We ran r²SCAN on the AlGa2N3(132) surface (space group No. 44) and found that its surface energy γ is 2.2 J/m^2.
We ran r²SCAN on the barium metaniobate(201) surface (space group No. 51) (remark: may be polar) and found that its surface energy γ is 0.9 J/m^2.
We ran r²SCAN+rVV10 on the AgAlHg2Se4(001) surface (space group No. 121) and found that its surface energy γ is 0.2 J/m^2.
When the In3Mg2Zr(131) surface (space group No. 65) is calculated with r²SCAN, the surface energy γ is 0.9 J/m^2.
When the CuPt7(211) surface (space group No. 225) is calculated with r²SCAN, the surface energy γ is 2.0 J/m^2.
We ran r²SCAN on the AgIn2Y(114) surface (space group No. 139) and found that its surface energy γ is 0.9 J/m^2.
We ran r²SCAN on the TiP-type hafnium phosphide(10-11) surface and found that its surface energy γ is 1.7 J/m^2.
When the bismuth oxytelluride(001) surface (space group No. 139) is calculated with r²SCAN (remark: may be polar), the surface energy γ is 1.0 J/m^2.